Computed values

Compound & Symmetry & Case & Theory & Remark & Result & measured \\
\hline
MgZnAl4O8 & F-43m & - & PBE & doubtful & hole effective mass (harmonic mean over directions) 1.074 m0 & - \\
monoclinic YSc4AlN6 & C2, #5 & - & r2SCAN & - & hole effective mass (harmonic mean over directions) 0.395 m0 & - \\
Cd5Zn5S2Te8 & Cm & +1% biaxial strain in the (100) plane & LDA & doubtful: the gap is so narrow that the bands may be inverted & hole effective mass (harmonic mean over directions) 0.153 m0 & - \\
cubic NaBeAs & F-43m, #216 & - & PBE & - & hole effective mass (harmonic mean over directions) 0.213 m0; G_H 23.45 GPa; Hill Young's modulus E_H 61.81 GPa; relative energy vs. the P63/mmc polymorph 308.0 meV per atom; ν_VRH 0.318 & - \\
orthorhombic KScHf2O6 & Amm2, #38 & under 2.5 GPa & PBEsol & - & hole effective mass (harmonic mean over directions) 1.743 m0 & - \\
TaVO5 & P21/m & - & PBEsol & - & hole effective mass (harmonic mean over directions) 2.517 m0 & - \\
BaCaTi2O6 & Imm2 & - & PBE & - & hole effective mass (harmonic mean over directions) 1.431 m0 & - \\
monoclinic Cu4In3AlO8 & P2/m, #10 & under 4 GPa & r2SCAN & doubtful & hole effective mass (harmonic mean over directions) 3.152 m0 & - \\
trigonal ordered K0.5Na0.5Cl & P-3m1, #164 & +1.5% equibiaxial strain in (0001), other strain components zero & TASK & - & hole effective mass (harmonic mean over directions) 2.107 m0 & - \\
orthorhombic Hf2N2O & Cmc21, #36 & - & PBEsol & doubtful & hole effective mass (harmonic mean over directions) 1.925 m0 & - \\
orthorhombic W2MoO9 & Cmmm, #65 & -1.5% equibiaxial strain in (010) & PBEsol & doubtful: the gap is so narrow that the bands may be inverted & hole effective mass (harmonic mean over directions) 1.813 m0 & - \\
orthorhombic SnGe2SiO8 & Pmmm, #47 & - & r²SCAN+rVV10 & - & hole effective mass (harmonic mean over directions) 1.391 m0 & - \\
tetragonal RbLiS & P4/nmm, #129 & - & PBEsol & - & hole effective mass (harmonic mean over directions) 1.047 m0 & - \\
GeTeO4 & Cmmm & at 15 GPa & PBE & - & hole effective mass (harmonic mean over directions) 0.565 m0 & - \\
TaNbO5 & P21/m & +2.25% shear strain between [001] and [010] & optB88-vdW & doubtful & hole effective mass (harmonic mean over directions) 2.355 m0 & - \\
trigonal ordered Cd0.5Zn0.5Te & P3m1, #156 & - & PBE & - & hole effective mass (harmonic mean over directions) 0.172 m0 & - \\
SnO & - & atomically thin sheet, uniaxial ε = +3% along the shortest lattice translation & LDA (VWN) & - & hole effective mass (harmonic mean over directions) 2.992 m0 & - \\
rhombohedral MgPbSe2 & R3m, #160 & - & RPBE+U & - & hole effective mass (harmonic mean over directions) 0.750 m0 & - \\
hexagonal ScTlS2 & P63/mmc, #194 & +2.4% equibiaxial strain in (10-10), other strain components zero & PBE & - & hole effective mass (harmonic mean over directions) 0.373 m0; total energy per atom referenced to zero strain 9.350 meV per atom; average of the two in-plane principal stresses (tension taken as positive) 2.607 GPa & - \\
In2GaAlO6 & Cm & +2% biaxial strain in the (001) plane & PBE & doubtful & hole effective mass (harmonic mean over directions) 2.169 m0 & - \\
orthorhombic GeO2 & C2221, #20 & +2% equibiaxial strain in (001), other strain components zero & PBE & doubtful & hole effective mass (harmonic mean over directions) 3.679 m0 & - \\
hexagonal TiO2 & P6222, #180 & - & TPSS & doubtful & hole effective mass (harmonic mean over directions) 1.738 m0 & TiO2 (anatase, I41/amd): hole mass 0.8 m_e (298 K) \\
orthorhombic MgAg2SiS4 & Aem2, #39 & - & optB88-vdW & doubtful & hole effective mass (harmonic mean over directions) 0.760 m0 & - \\
triclinic Na3LiFe4S8 & P1, #1 & - & PBE & doubtful & hole effective mass (harmonic mean over directions) 1.789 m0 & - \\
tetragonal ordered AlAs0.5Sb0.5 & P-4m2, #115 & - & PBE & - & hole effective mass (harmonic mean over directions) 0.190 m0 & - \\
trigonal Ga3P2As & P3m1, #156 & [1-100]–[0001] shear strain: +3.6% & PBEsol & - & hole effective mass (harmonic mean over directions) 0.169 m0; total energy per atom referenced to zero strain 3.816 meV per atom; shear stress 1.638 GPa & - \\
tetragonal La2ReO5 & P4/n, #85 & - & r²SCAN+D3(BJ) & - & hole effective mass (harmonic mean over directions) 2.121 m0; G_H 58.99 GPa; Hill Young's modulus E_H 154.4 GPa; C11 244.9 GPa; C12 118.2 GPa & - \\
monoclinic MgCd2ZnTe4 & Cm, #8 & - & TPSS & - & hole effective mass (harmonic mean over directions) 0.253 m0 & - \\
monoclinic ordered In0.25Ga0.75N & Cm, #8 & +1% equibiaxial strain in (100), other strain components zero & PBE & - & hole effective mass (harmonic mean over directions) 0.277 m0; total energy per atom referenced to zero strain 2.834 meV per atom; average of the two in-plane principal stresses (tension taken as positive) 3.602 GPa & - \\
TeF4 & P212121 & +4.5% shear strain between [001] and [010] & PBE+D3(BJ) & - & hole effective mass (harmonic mean over directions) 0.709 m0; total energy per atom referenced to zero strain 1.773 meV per atom; shear stress 0.768 GPa & - \\
trigonal PbSi5C6 & P31m, #157 & - & PBE+D3(BJ) & - & hole effective mass (harmonic mean over directions) 0.663 m0 & - \\
orthorhombic Cs2Pt3S2Se2 & Fmm2, #42 & - & PBEsol & - & hole effective mass (harmonic mean over directions) 1.002 m0 & - \\